HfPt2S6 in R-3, Bi substituting for Hf, 1 in 4 by r2SCAN (remark: doubtful: the moment doesn't fit the electron count, so bands are partly filled on this k-mesh) -> net spin magnetic moment per cell 0.789 Bohr magnetons, highest spin magnetic moment among all atomic sites 0.072 Bohr magnetons